{"compound": "CoTi4", "space_group": "I4/m", "system": "(100) surface plane, 14.0 Å slab", "method": "PBEsol", "DOS near EF (about ±0.2 eV) [states/eV per atom]": 1.338}
{"compound": "LaAg5Zn7", "space_group": "C2", "system": "(100) surface, 4.6 Å film", "method": "r2SCAN", "DOS near EF (about ±0.2 eV) [states/eV per atom]": 0.522}
{"compound": "ZrNbN", "space_group": "P4/nmm", "system": "(100) surface, 6.6 Å film", "method": "HSE06", "DOS near EF (about ±0.2 eV) [states/eV per atom]": 0.474}
{"compound": "InO4W", "space_group": "P21/c", "system": "(010) surface plane, 7.2 Å slab", "method": "r2SCAN", "DOS near EF (about ±0.2 eV) [states/eV per atom]": 0.373}
{"compound": "Pt2ScSi2", "space_group": "P4/nmm", "method": "r2SCAN+SOC", "DOS near EF (about ±0.2 eV) [states/eV per atom]": 0.464}
{"compound": "MnMo5Nb6", "space_group": "Immm", "system": "(001) surface plane, 6.7 Å slab", "method": "PBEsol", "DOS near EF (about ±0.2 eV) [states/eV per atom]": 1.305}
{"compound": "Au2GaSb", "space_group": "I-42d", "system": "(110) surface plane, 6.4 Å slab", "method": "LDA", "DOS near EF (about ±0.2 eV) [states/eV per atom]": 0.354}
{"compound": "BaGaPd2Sb", "space_group": "P4/nmm", "system": "(100) surface plane, 6.9 Å slab", "method": "v2-sregTM", "DOS near EF (about ±0.2 eV) [states/eV per atom]": 0.847}
{"compound": "AuRbSe3U", "space_group": "Cmcm", "system": "(110) surface plane, 11.9 Å slab", "method": "PBEsol", "DOS near EF (about ±0.2 eV) [states/eV per atom]": 1.007, "spin polarization near the Fermi level [%]": 100, "largest atomic spin magnetic moment [Bohr magnetons]": 1.957}
{"compound": "Cu2GePd6", "space_group": "P-62m", "system": "(10-10) surface plane, 12.5 Å slab", "method": "r2SCAN", "DOS near EF (about ±0.2 eV) [states/eV per atom]": 0.423}
{"compound": "Ga2Ni5Si", "space_group": "I4/mmm", "system": "(100) surface plane, 5.4 Å slab", "method": "r2SCAN+rVV10", "DOS near EF (about ±0.2 eV) [states/eV per atom]": 0.775}
{"compound": "YSc2Al", "space_group": "P4mm", "method": "HSEsol", "DOS near EF (about ±0.2 eV) [states/eV per atom]": 0.945, "average Fermi velocity [10⁵ m/s]": 2.541}
{"compound": "Mg6Ir2Ag", "space_group": "P-3m1", "method": "LDA", "DOS near EF (about ±0.2 eV) [states/eV per atom]": 0.428}
{"compound": "Ag3In8Zn", "system": "(111) film, with a thickness of about 11 Å", "method": "HSE06", "remark": "doubtful", "DOS near EF (about ±0.2 eV) [states/eV per atom]": 0.388}
{"compound": "ErCrO3", "space_group": "Pnma", "system": "(100) surface, 5.5 Å film", "method": "PBEsol", "DOS near EF (about ±0.2 eV) [states/eV per atom]": 1.577, "largest atomic spin magnetic moment [Bohr magnetons]": 2.703}
{"compound": "CuTa", "space_group": "P4/nmm", "system": "(100) surface plane, 11.1 Å slab", "method": "AM05", "DOS near EF (about ±0.2 eV) [states/eV per atom]": 0.760}
{"compound": "NiCu3", "space_group": "I4/mmm", "system": "(100) surface, 5.3 Å film", "method": "HSE06", "DOS near EF (about ±0.2 eV) [states/eV per atom]": 0.234}
{"compound": "Co8Fe2MnNi", "space_group": "Cmm2", "system": "(010) surface plane, 10.5 Å slab", "method": "HSE06", "DOS near EF (about ±0.2 eV) [states/eV per atom]": 0.260, "spin polarization near the Fermi level [%]": -26.92, "largest atomic spin magnetic moment [Bohr magnetons]": 3.780}
{"compound": "Ba3Au", "space_group": "Cmcm", "system": "(110) surface, 8.4 Å film", "method": "HSE06", "DOS near EF (about ±0.2 eV) [states/eV per atom]": 1.063}
{"compound": "CoNi5Rh4", "space_group": "C2/m", "system": "(100) surface plane, 19.1 Å slab", "method": "AM05", "DOS near EF (about ±0.2 eV) [states/eV per atom]": 1.731, "spin polarization near the Fermi level [%]": -19.62, "largest atomic spin magnetic moment [Bohr magnetons]": 1.750}
{"compound": "PSc2Te2", "space_group": "R-3m", "method": "r2SCAN+D3(BJ)", "DOS near EF (about ±0.2 eV) [states/eV per atom]": 0.457}
{"compound": "CuSr", "space_group": "R-3m", "method": "r2SCAN", "DOS near EF (about ±0.2 eV) [states/eV per atom]": 0.544}
{"compound": "hexagonal Laves phase V2Zr", "system": "(10-10) surface plane, 13.4 Å slab", "method": "PBEsol", "DOS near EF (about ±0.2 eV) [states/eV per atom]": 1.471}
{"compound": "Sc7Y3", "space_group": "C2/m", "system": "(010) surface plane, 7.0 Å slab", "method": "r2SCAN", "DOS near EF (about ±0.2 eV) [states/eV per atom]": 2.186}